DFT results

Crystal  Space group  System  Method  Remark  Result
C$_{12}$H$_{10}$Cl$_{2}$ZnN$_{2}$O$_{4}$  No. 2  -  r2SCAN+rVV10  -  computed smallest direct gap 2.969 eV
YSc$_{2}$InC  No. 123  -  GGA-PBEsol  -  bulk modulus 97 GPa
Mg3Hg4Se7  R3m  R3m order with 14% unlike pairs  HSE  -  lattice constant a 4.308 Å; lattice constant c 73.58 Å; density 6.016 g/cm³; mean distance to the nearest neighbour 2.622 Å
LiNbIrIn  No. 216  -  LDA (VWN)  -  mean electron mass 0.31 electron masses
Cd$_{2}$Hg$_{3}$S$_{3}$Se$_{2}$  No. 166  -  r²SCAN  -  density of states within about 0.2 eV of the Fermi level 0.338 states/eV per atom
KAuCdS$_{2}$  No. 13  +0.5% uniaxial strain parallel to [100]  HSE  -  computed band gap 3.00 eV
Pb$_{2}$NiO$_{3}$F  No. 129  -  rMGGAC  -  density of states within about 0.4 eV of the Fermi level 0.244 states/eV per atom; spin polarisation near the Fermi level 51.35 %; largest spin moment on one atom 1.165 μB
Cs$_{3}$RbOI$_{2}$  No. 71  under biaxial strain of +1% in the (001) plane  HSE  -  computed smallest direct gap 2.009 eV; energy relative to the unstrained cell 0.731 meV/atom; mean in-plane stress, positive in tension 0.213 GPa
C$_{8}$H$_{12}$P$_{4}$  No. 2  -  rVV10  doubtful  hole mass (harmonic mean over directions) 1.253 m_e
WTi$_{2}$Si$_{2}$C$_{5}$  No. 160  2.5 GPa  r²SCAN  -  change in volume -1.201 %
Na3ScCl6  R-3  on the lattice of Na3LuCl6  GGA-PBEsol  -  elastic constant C33 35.78 GPa; elastic constant C44 11.30 GPa; Poisson's ratio (Hill average) 0.273; longitudinal speed of sound in a polycrystal 3.852 km/s; transverse speed of sound in a polycrystal 2.151 km/s; elastic Debye temperature 241.8 K
Co2PtNi2Al3  Pmm2  -  MS-PBEl  doubtful: it includes the strain energy of another functional's geometry  energy of formation -0.51 eV per atom
ScZrFeGe$_{2}$  No. 12  -  r²SCAN  -  energy of formation -0.63 eV per atom
Mo2SSe3  P21/m  -  B3PW91  -  computed band gap 1.92 eV
CdScRhPt  F-43m  -  LAK  -  volume 17.7 Å³ per atom
A15 Nb$_{3}$Sb  -  +2% uniaxial strain parallel to [001]  TPSS  -  density of states within about 0.2 eV of the Fermi level 0.547 states/eV per atom; energy relative to the unstrained cell 6.535 meV/atom; uniaxial stress, positive in tension 5.610 GPa
Co$_{3}$Cu  No. 59  -  EAM (force field)  -  bulk modulus 172 GPa
Ni3AuSn3  Cm  -  LDA  -  density of states within about 0.2 eV of the Fermi level 0.483 states/eV per atom
La$_{5}$Si$_{4}$  No. 12  -  BEEF-vdW  -  density of states within about 0.2 eV of the Fermi level 0.892 states/eV per atom
InLiO$_{2}$  No. 194  -  MACE-MPA-0 (machine-learned potential)  -  energy of formation -1.75 eV per atom
W$_{2}$Mn$_{3}$Co  No. 166  using the Nb$_{2}$Mn$_{3}$Co cell parameters  r²SCAN  -  computed band gap 0.00 eV
Y$_{2}$AuIr  No. 225  -  GGA-PBEsol  -  energy of formation -0.81 eV per atom
MoAgPt  No. 65  -  r2SCAN+SOC  -  density of states within about 0.2 eV of the Fermi level 0.728 states/eV per atom
In$_{6}$AlPSb$_{6}$  No. 44  using the Ga$_{6}$AlPSb$_{6}$ cell parameters  r²SCAN  -  computed smallest direct gap 0.254 eV
TiPt5P  P4/mmm  -  PET-OMat-S (machine-learned potential)  -  bulk modulus 213 GPa
Ta$_{3}$C  No. 63  -  r²SCAN  -  reflectance at 589 nm 55.15 %; refractive index at 193 nm 2.341
In$_{4}$GaAs$_{5}$  No. 82  -  vdW-DF-C09  -  volume 27.7 Å³ per atom
AgBi$_{2}$F$_{8}$  No. 12  20 GPa  mBEEF  doubtful: the average over energy may be far from the value at the Fermi level itself, and can even change the other way  density of states within about 0.4 eV of the Fermi level 0.254 states/eV per atom
SrAuPb$_{2}$Ge  No. 107  -  PET-OMAD-S (machine-learned potential)  without LO-TO splitting  top optical phonon 206 cm⁻¹
Ag$_{8}$In$_{3}$Sn  No. 160  +1% uniaxial strain parallel to [0001]  TASK  -  computed band gap 0.00 eV
Cu4In3Sn2Sb  P3m1  -  MS0  doubtful: it includes the strain energy of another functional's geometry  energy of formation -0.04 eV per atom
Mg$_{4}$RuZn$_{3}$  No. 123  -  BEEF-vdW  -  volume 17.6 Å³ per atom